DFT results

Formula  Space group  System  Theory  V_Zn hopping barrier E_mig for the easiest percolating pathway at the HSE06 level [eV]
Zn2SiSe4  I-42m, tetragonal  ion: Zn, by: vacancy, directions: 1  HSE06 (on a learned potential's structures, which DFT didn't relax again where its forces were small, with any size correction from that potential's own relaxations, and in HSE06's lattice)  0.97